Calculated properties

Measurements on BaS (Fm-3m) find a formation enthalpy of -460 kJ/mol (298 K). Calculations on rocksalt barium monosulfide in Fm-3m with DFT (PBEsol) yield a formation energy of -2.10 eV/atom. In the lab, TeO3 (R-3c) shows a formation enthalpy of -348 kJ/mol, or -0.902 eV/atom (298 K). Calculations on TeO3 (tellurium(VI) oxide) in Pnma with MACE-MPA-0+D3(BJ) (machine-learned potential) yield a formation energy of -1.08 eV/atom. With DFT (PBEsol), we obtain for InGa2AlO6 in R3 a formation energy of -2.15 eV/atom. Calculations on SnSi7 in Cmm2 with PW91 (remark: doubtful: it includes the strain energy of another functional's geometry) yield a formation energy of 0.17 eV/atom. Calculations on NaLiCa6N2 in P-6m2 with r2SCAN meta-GGA (remark: doubtful: it includes the strain energy of another functional's geometry) yield a formation energy of -0.51 eV/atom. Calculations on In3GaN4 in P-43m with PBE+D3 yield a formation energy of -0.22 eV/atom. With MACE-MPA-0 (machine-learned potential), we obtain for Hf3ZrN4 in Pmmm a formation energy of -1.80 eV/atom. Calculations on Cd2SeTe in P3m1 with DFT (PBE) (remark: doubtful: it includes the strain energy of another functional's geometry) yield a formation energy of -0.58 eV/atom.